At the r²SCAN with HSE06's opening level, SiO2(amorphous)/HfO2(largely crystalline) with a layer of 50% Li–50% Ti mixed oxide (remark: a learned potential made the glass) shows a calculated slab Eg of 4.267 eV.
According to r²SCAN with HSE06's opening, SiO2(amorphous)/HfO2(largely crystalline) with a layer of 75% Te–25% La mixed oxide (remark: a learned potential made the glass) has a calculated slab Eg of 3.932 eV.